First-principles data

binary-encounter-Bethe (BEB) theory on Hartree-Fock orbitals with an ωB97M-V threshold run on gaseous FeI2(CO)3, name: tricarbonyldiiodoiron (remark: not checked against measurements; a ground state's spin is unsure) finished: total electron-impact ionization cross section at 10 eV = 0.163 Å², total electron-impact ionization cross section at 12 eV = 2.01 Å², total electron-impact ionization cross section at 15 eV = 4.92 Å²
ωB97X-D3(BJ) run on gaseous W(OSiH2OSiH2OSiH2OSiH2Cl)Cl4 finished: dipole moment = 3.38 D